DFT results

Within vdW-DF3-opt2, rhombohedral AgBiTe₂ (R3̄m) (started as R-3m) (remark: doubtful: it includes the strain energy of another functional's geometry) is found to have an energy difference ΔE with respect to the R3m phase of -181.9 meV per atom. Within TPSS, 4H-SiC (P63mc) (started as P63mc (form 2)) (remark: doubtful: it includes the strain energy of another functional's geometry) is found to have an energy difference ΔE with respect to the R3m phase of -0.21 meV per atom.